rev-vdW-DF2 gives the band of the skeletal bend at N bonded to two C and two Ru (mixed with the Ru-C stretch of CH2 bonded to N and Ru; one mode per cell) at the reacting site after the step NMe2* → MeN=CH2* + H* (earlier: NMe2 is adsorbed alone) on clean (0001) surface of ruthenium (1.0 nm² cell) (remark: such values missed their lab check in r2SCAN+rVV10; the product may have lower forms) a harmonic wavenumber of 568 1/cm.
rev-vdW-DF2 predicts that the band of the rock of PH2 bonded to Ge (one mode per cell) at the reacting site after the step PH3(g) → PH2* + H* (at the two atoms of one dimer (bare Ge and bare Ge)) on Ge(001)-2×1 surface without adsorbates (2.6 nm² cell) (remark: the product may have lower forms) has a harmonic wavenumber of 645 1/cm.
rev-vdW-DF2 gives the band of the up-and-down vibration of H bonded to three Mo (mixed with the in-plane vibration of H bonded to three Mo; one mode per cell) at the reacting site after the step OMe* → H2C=O* + H* (earlier: OMe is adsorbed alone) on bare Mo(110) (1.1 nm² cell) (remark: such values missed their lab check in r2SCAN+rVV10; the product may have lower forms) a harmonic wavenumber of 1118 1/cm.
rev-vdW-DF2 predicts that the band of the bend of NH bonded to two Si (3 modes per cell) at the reacting site before the step N-H* + HfCl4 → N-HfCl3* + HCl on β-Si3N4(0001) with 6.0 NH2 and 6.0 NH per nm² (1.5 nm² cell) (remark: such values missed their lab check in r2SCAN+rVV10) has an intensity-weighted mean harmonic frequency of 1190 1/cm.